r2SCAN gives C11b niobium disilicide a lowest Γ-point phonon frequency excluding acoustic modes (imaginary reported as negative) of 257.3 1/cm.
PBE gives titanium dioxide (space group P3221) a lowest Γ-point phonon frequency excluding acoustic modes (imaginary reported as negative) of 20.17 1/cm, a relative permittivity ε_r (electronic contribution, averaged over directions) of 3.657, a n_∞ (orientational average) of 1.912 and a Δn (n_e − n_o) of 0.036. Measurements on TiO2 (phase not stated) find a refractive index of 2.72 (powder, at 589 nm, pigment) and a size of the birefringence of 0.287 (single crystal). Measurements on TiO2 (rutile, P42/mnm) find an electronic permittivity of 7.37 (weighted mean over directions).
PET-MAD-S 1.6 (machine-learned potential) gives LiBiPCl (space group Pmn21) a lowest Γ-point phonon frequency excluding acoustic modes (imaginary reported as negative) of 47.49 1/cm.
SevenNet-l3i5 (machine-learned potential) predicts that CaZnH4 (space group Cmmm) (remark: doubtful: it relaxed to a cell whose proportions differ from the given one's by over 8%) has a lowest Γ-point phonon frequency excluding acoustic modes (imaginary reported as negative) of -419.9 1/cm.
SevenNet-l3i5 (machine-learned potential) predicts that Ba2ZrRuO6 (space group Fm-3m) has a lowest Γ-point phonon frequency excluding acoustic modes (imaginary reported as negative) of 103.2 1/cm.
PBE predicts that CsNaF2 (space group R-3m) has a lowest Γ-point phonon frequency excluding acoustic modes (imaginary reported as negative) of 70.55 1/cm, a relative permittivity ε_r (electronic contribution, averaged over directions) of 2.236, a n_∞ (orientational average) of 1.495 and a Δn (n_e − n_o) of -0.027.
PBEsol predicts that Al5P4As (space group I-4) (-3% equibiaxial strain in (001), other strain components zero) has a lowest Γ-point phonon frequency excluding acoustic modes (imaginary reported as negative) of 127.3 1/cm, a relative permittivity ε_r (electronic contribution, averaged over directions) of 8.499 and a n_∞ (orientational average) of 2.915.
SevenNet-0 (machine-learned potential) predicts that Fe3Al (space group Fm-3m) has a lowest Γ-point phonon frequency excluding acoustic modes (imaginary reported as negative) of 146.9 1/cm.
MACE-MPA-0 (machine-learned potential) gives Ga2AlAs3 (space group P3m1) (+2% [11-20] uniaxial strain, lateral dimensions fixed) a lowest Γ-point phonon frequency excluding acoustic modes (imaginary reported as negative) of 52.68 1/cm.
PBE gives HfVSi2 (space group Cmmm) a lowest Γ-point phonon frequency excluding acoustic modes (imaginary reported as negative) of 49.86 1/cm.
PET-OMat-S (machine-learned potential) gives KCrSSe (space group R3m) a lowest Γ-point phonon frequency excluding acoustic modes (imaginary reported as negative) of 101.8 1/cm.
PBEsol predicts that Ru2B3 (space group P63/mmc) ((0001) biaxial strain, ε = +1%) has a lowest Γ-point phonon frequency excluding acoustic modes (imaginary reported as negative) of 121.8 1/cm.
PET-OMat-S (machine-learned potential) predicts that Co2AgCu2 (space group R-3m) has a lowest Γ-point phonon frequency excluding acoustic modes (imaginary reported as negative) of 50.62 1/cm.
r2SCAN predicts that marcasite-type osmium diphosphide (uniaxially strained by +2% along [100]) has a lowest Γ-point phonon frequency excluding acoustic modes (imaginary reported as negative) of 153.4 1/cm.
PET-OMat-S (machine-learned potential) predicts that a 2D sheet of germanium selenide (remark: doubtful: it relaxed to a cell whose proportions differ from the given one's by over 8%) has a lowest Γ-point phonon frequency excluding acoustic modes (imaginary reported as negative) of 22.94 1/cm.
PET-OMat-S (machine-learned potential) predicts that fluorite-type zirconium dihydride has a lowest Γ-point phonon frequency excluding acoustic modes (imaginary reported as negative) of 1035 1/cm.